DFT results

C₇H₅N in Pc; rVV10; average electron effective mass: 2.20 m₀
Pb₄H₆Cl₁₀Si₄ in P-1; rVV10; average electron effective mass: 0.72 m₀
C6H6IP in P21/m, -2.4% uniaxial strain along [010], other dimensions held; rVV10; average electron effective mass: 1.17 m₀
chalcopyrite ZnSiP₂ in I-42d, +1.6% biaxial strain in the (001) plane; r²SCAN; average electron effective mass: 0.37 m₀; vs measured: unstrained ZnSiP2 (I-42d): electron mass = 0.11 m_e (300 K, Hall effect)